DFT results

At the rev-vdW-DF2 level, splitting of chemisorbed Al(C2H5)Cl into adsorbed Al(C2H5) and a chlorine adatom on Al-terminated Al3Ta(110) (remark: this method missed its lab check; no saddle was found on the path; the top lies below the separated reactants or products) shows a proposed-path barrier height above the adsorbed initial state of 0.37 eV.
According to HSE06 on r2SCAN geometries, an O atom (bonded to 1 In, 1 Ga and 1 Zn at 1.82 to 2.16 Å) in amorphous InGaZnO4 cooled from the melt at 3 K/ps (melt-quench model no. 3, without defects) (remark: such values missed their lab check; a learned potential made the glass) has a C_Q(¹⁷O) of -5.21 MHz.
According to LAK on r2SCAN geometries, a Ga atom (bonded to 4 O at 1.84 to 1.89 Å) in amorphous ternary oxide containing indium and gallium in a mole ratio of 1 to 2 (melt-quench model no. 1, without defects) (remark: such values missed their lab check; a learned potential made the glass) has a ⁷¹Ga C_Q of -19.0 MHz.
At the TASK on r2SCAN geometries level, Si3Ge (P-4m2) doped with gallium to 2.5×10²⁰ cm⁻³ (2.08% of the germanium sites) (ordered-alloy model without spin-orbit coupling, periodic arrangement of neutral dopant atoms, undoped bulk r2SCAN cell dimensions) (remark: not checked against measurements) shows a valence band maximum relative to the Fermi level of 0.172 eV and a depth of E_F below the CB edge of 0.892 eV.